{"compound": "MgZn₂CdSe₄/Ga₂In₂PAs₃ (cation first, ε = +0% in Ga₂In₂PAs₃)", "method": "PBE", "remark": "positive if it keeps its carrier in the second material", "valence-band lineup [eV]": 1.24, "CB offset [eV]": -0.0242}